DFT results

DFT-r2SCAN gives SrCa2O3 [P-3m1] (at 300 K) a frequency below which heat is carried (50%) of 86 cm-1 and a frequency below which heat is carried (90%) of 237 cm-1.
DFT-r2SCAN predicts that BeZnSe2 [Cm] (at 300 kelvin) has a cubic forces at classical thermal displacements percent of harmonic of 19, a four phonon percent of heat carrying phonons scattering of 8 and a tunnelling percent of conductivity of 0.00.